Simulation summary

Compound  Symmetry  System  Theory  Remark  Result
VInAsF<sub>6</sub>  P3  -  r²SCAN  without LO-TO splitting  highest optical phonon frequency at Γ 569 1/cm
VMoP<sub>2</sub>  Imm2  -  r²SCAN  -  enthalpy of formation -0.80 eV per atom
ordered Ga<sub>0.6</sub>Al<sub>0.4</sub>P<sub>0.4</sub>Sb<sub>0.6</sub>  R3m  -  SevenNet-0 (machine-learned potential)  -  C44 14.30 GPa; VRH Poisson's ratio 0.338; calculated Vickers hardness (empirical relation) 2.905 GPa; polycrystalline longitudinal elastic wave velocity v<sub>l</sub> 4.198 km/s; polycrystalline shear wave velocity 2.075 km/s; θ<sub>D</sub>^el 235.1 K
K3RbGe2As4  Cm  +2% uniaxial strain along [100], other dimensions held  r²SCAN  -  average distance from each atom to its closest neighbor 2.872 Å; minimum first-shell distance around Rb 3.530 Å; distance from rubidium to the furthest atom in its first coordination sphere 3.649 Å